First-principles data

HSE06 (partly with r2SCAN force constants) + T-matrix and Boltzmann transport run on 3C-SiC in F-43m, Cu on C's site, neutral, 3 unpaired electrons, 1e20 defects/cm³ (remark: the same calculation in r2SCAN missed its lab check; leaves out scattering by the defect's spin or reorientation; may not be converged in the phonon mesh; from a small supercell, whose images affect the defect strongly) finished: reduction of the lattice thermal conductivity at 300 K = 61 %, added thermal resistivity at 300 K = 2.8 m K/kW
PBEsol (partly with r2SCAN force constants) + T-matrix and Boltzmann transport run on bixbyite In2O3, indium-site molybdenum, In site with C2 point symmetry, q = +2, N_unpaired = 1, no scattering by free carriers, 1×10²⁰ defects per cm³ (remark: the same calculation in r2SCAN missed its lab check on dopants that give free carriers; the defect's scattering is probably a little low; leaves out scattering by the defect's spin or reorientation; the force constants are rough; sensitive to a small gap between the defect's levels) finished: reduction of the lattice thermal conductivity at 300 K = 12 %, added thermal resistivity at 300 K = 11 m K/kW